## tetragonal Pd₅InSe (palladium indium selenide) in P4/mmm, (100) surface, a half-occupied layer of Pd₂In termination above Pd₃Se
r2SCAN results
mean in-plane tensile surface stress: 0.9 N/m

## tetragonal pentatantalum trisilicide (110) surface, a half-occupied layer of Si termination above 2 Ta
r2SCAN results
mean in-plane tensile surface stress: 3.6 N/m

## DyPtP in P-6m2, (0001) surface, ending in half a plane of Dy over PtP
r2SCAN results
mean in-plane tensile surface stress: -0.7 N/m

## cubic perovskite strontium ferrate(IV) in Pm3̄m, (210) surface, a half-occupied layer of SrO termination above FeO₂
r2SCAN results
mean in-plane tensile surface stress: 0.3 N/m

## Y5Al4 in C2/m, (001) surface, ending in half a plane of Y over Al
r2SCAN results
mean in-plane tensile surface stress: 1.3 N/m

## hexagonal intermetallic Mg₂AuAl (101̄1) surface in P6₃/mmc, Mg termination above MgAl
r2SCAN results
mean in-plane tensile surface stress: 1.1 N/m

## hexagonal intermetallic BaHgSn (0001) surface in P6₃/mmc, a half-occupied layer of Ba termination above HgSn
r2SCAN results
mean in-plane tensile surface stress: -0.2 N/m

## tetragonal GdFe₂Si₂ (gadolinium iron silicide) in I4/mmm, (103) surface, Fe termination above Si
r2SCAN results
mean in-plane tensile surface stress: 0.6 N/m

## hexagonal Ba₃CrS₅ (barium chromium sulfide) in P6₃/mcm, (101̄0) surface, Ba termination above S
r2SCAN results
mean in-plane tensile surface stress: 0.0 N/m

## triclinic Ti₃Te₅ (titanium telluride) in P1̄, (011̄) surface, a half-occupied layer of Ti termination above 5 Te, Ti and 3 Ti
r2SCAN+rVV10 results
mean in-plane tensile surface stress: 0.1 N/m

## monoclinic S₅Sc₅Si (010) surface in C2/m, S5Sc5Si termination above S5Sc5Si
r2SCAN results
mean in-plane tensile surface stress: 1.3 N/m

## monoclinic AuNd₂OP₂ (010) surface in C2/m, AuNd2OP2 termination above AuNd2OP2
r2SCAN results
mean in-plane tensile surface stress: 0.5 N/m

## BaMoOF4 in Pbcm, (010) surface, ending in 3 F over Ba
r2SCAN+U results
mean in-plane tensile surface stress: 0.9 N/m

## tetragonal As₃In₄Te (001) surface in I4̄2m, a half-occupied layer of As termination above 2 In
r2SCAN+rVV10 results
mean in-plane tensile surface stress: 1.5 N/m

## Ba3Mg2Sb4 in C2/m, (001) surface, ending in Ba over Sb
r2SCAN+rVV10 results
mean in-plane tensile surface stress: -0.2 N/m

## orthorhombic CaMgB₁₄ (calcium magnesium boride) in Imma, (011) surface, CaB₂ termination above 2 B
r2SCAN results
mean in-plane tensile surface stress: -1.0 N/m

## V6MnGa in Pm-3, (111) surface, ending in half a plane of Ga over 3 V
r2SCAN results
mean in-plane tensile surface stress: 1.6 N/m

## Li2TiF6 in P42/mnm, (110) surface, ending in F over 2 F
r2SCAN results
mean in-plane tensile surface stress: 0.4 N/m

## orthorhombic intermetallic CsTl (010) surface in Fddd, CsTl termination above Cs₄Tl₄
r2SCAN results
mean in-plane tensile surface stress: 0.0 N/m

## monoclinic intermetallic Ba₄Pt (101̄) surface in P2/m, Ba termination above Ba
r2SCAN+rVV10 results
mean in-plane tensile surface stress: 0.4 N/m

## orthorhombic intermetallic HfTi₂Mn (011) surface in Immm, a half-occupied layer of Hf termination above Ti
r2SCAN results
mean in-plane tensile surface stress: 2.5 N/m

## tetragonal CNZr₄ (110) surface in I4₁md, 2 Zr termination above CN
r2SCAN results
mean in-plane tensile surface stress: 4.5 N/m

## B2 RhTi (111) surface in Pm3̄m, a half-occupied layer of Ti termination above Rh
r2SCAN results
mean in-plane tensile surface stress: 1.9 N/m

## trigonal Mg₂Rh₃Te (magnesium rhodium telluride) in P3̄m1, (101̄0) surface, MgRh termination above RhTe
r2SCAN results
mean in-plane tensile surface stress: 1.5 N/m